Calculated properties

Crystal	Symmetry	Functional	Mean atomic volume [Å3/atom]
triclinic SnHg₂GeAs₃P	P1	r²SCAN	26.2